DFT results

Calculations on VNbO4 (space group I4_1md) with DFT-PBE yield a net magnetization of 0.33 μB/atom.

With DFT (LDA), we obtain for oxygen replacing nitrogen (site 2 of 4) in Mg2GeSiN4 (space group Pc) (1 of 16 replaced) (remark: doubtful: it includes the strain energy of another functional's geometry) a ΔE_sub of -0.42 eV.